Crystal	Symmetry	Case	Theory	Remark	Result
clean m-HfO2(001)	-	surface Hf atom (bonded to 5 O, and to F and Xe of the adsorbate; 1.0 Å below the adsorbate-free surface's top heavy atom) beside reacted XeF2 (split into Xe (on Hf) and 2 × F (on Hf)), θ = 0.95 nm⁻²	PBEsol ΔSCF on r²SCAN+rVV10 geometries	its lab check passed, but had no case like this; the surface is metastable, as it has a lower form; its calibration, in a metal, may not carry over; other products may be lower; less sure for a transition metal in a compound	Hf 4f7/2 binding energy (referenced to the vacuum level of the adsorbate-free surface, calibrated to one measured line) 21.99 eV
excess argon atom in a-Ti37Al27C36	-	mean across simulation boxes, uncorrected for zero-point motion	r²SCAN	not checked against measurements; a saddle's energy may be too low, if the glass itself settled; an unconverged hop may be higher; leaves out a cell with no converged saddle; for H in metallic glasses such barriers are mostly above the measured ones; a learned potential made the glass	E_P per atom, from Ar gas 6.64 eV
4H-silicon carbide	-	phosphorus–vacancy complex (P_Si–v_Si), most stable geometry for each charge state	DD-r²SCAN	not checked against measurements	trap level E_t − E_v (-/2-) 2.54 eV; pressure coefficient of ε(-1/-2) − E_V 7 meV/GPa; linear pressure coefficient of E_CBM − ε(-1/-2) -4 meV/GPa
amorphous HfO2 film on amorphous In2O3	-	O atom (bonded to 1 Hf at 2.06 Å and 2 In at 2.08 to 2.12 Å; 2.6 Å from the defect's centre; 0.5 Å into the amorphous HfO2 from the interface) at an O vacancy with added F (charge +1; 2.3 Å into the amorphous HfO2 from the interface) in a stack	r²SCAN ΔSCF on HSE06 geometries	atoms' shifts narrowly missed their lab check; one small model of the interface; includes this model's interface dipole	ΔBE(O 1s) vs. the interior mean of defect-free amorphous In2O3 0.63 eV
a bilayer of ZrSSe (S-Zr-Se from the bottom) on PtSe2 in AbC AcB stacking	-	sites lettered from the bottom, anions in capitals, strained to a common lattice	rev-vdW-DF2	not checked against measurements	valence band edge E_v relative to the vacuum above the top surface -5.783 eV; E_CBM w.r.t. the vacuum above the top surface -5.404 eV
Si on Hf's site near the interface of monoclinic HfO2(001) on amorphous SiO2	-	site 1.3 Å inside monoclinic HfO2, counted from interface 1, coordinated to 7 O	TASK	one site in one model; the same calculation in HSE06 missed its lab check	effective correlation energy U_eff at charge state 0 4.99 eV; effective correlation energy U_eff at charge state -1 -0.64 eV
α-cristobalite SiO2(101) surface with 4.9 single silanol groups per nm²	-	band of the N-H stretch of hydrogen-bonded NH2 bonded to Mo (one mode per cell) at the reacting site after the step O-MoOCl3* + NH3 → O-MoOCl2(NH2)* + HCl (earlier: MoOCl4 binds at O-H and loses Cl as HCl), A_cell = 1.6 nm²	r²SCAN+rVV10	not checked against measurements; the product may have lower forms	out-of-plane IR intensity per cell 75 km/mol
InAl3P4	P-43m	Pb on In's site, an ordered alloy	DD-RSH-CAM	-	minimum Pb–P interatomic distance in charge state -1 2.73 Å; Pb off-site displacement, q = -1 0.03 Å
reactant complex of the gas-phase protolysis WHCp2F + HF → WCp2F2 + H2	-	calculated as a singlet	PBE0-D3(BJ)//ωB97X-D3(BJ)	not checked against measurements	enthalpy relative to the separated reactants at 298 K -60.5 kJ mol⁻¹
amorphous In-Ga-Zn-O (In:Ga:Zn = 2:3:1)	-	O atom (bonded to 2 In and 1 Ga at 1.84 to 2.10 Å), defect-free quenched configuration #7	LAK on r²SCAN geometries	such values missed their lab check; a learned potential made the glass	¹⁷O quadrupolar coupling constant C_Q 3.62 MHz
cleavage by aqueous HF of the Zr–N bond in a ZrF3-NH2 cluster modeling the oxidized surface of zirconium nitride	-	3 added explicit waters, c(etchant) = 1 mol/L, via initial addition of the new group to the metal	ωB97M-V/C-PCM//B3LYP-D4	this method missed its lab check; the change with temperature is unreliable; the metal has fewer neighbors than in many solids, so may react far more easily than its film; the metal may hold too few waters; ωB97M-V's barriers on metals are below measured ones	log10 of the per-bond transition state theory rate in s⁻¹ at 80 °C in 1 M etchant 5.8
monoclinic ZrO2(-111) hydroxylated to 4.5 bridged OH groups/nm²	-	surface Zr atom (bonded to 6 O, and to O of the adsorbate; 1.6 Å below the adsorbate-free surface's top heavy atom; one of 2 alike) beside intact adsorbed Si(nPr)(OMe)3, θ = 0.75 nm⁻²	r²SCAN+rVV10	a bond of the surface opens	smallest bond length d(Zr–O) 2.04 Å; longest Zr–O bond length 2.28 Å; Zr–O bond length to the adsorbate 2.26 Å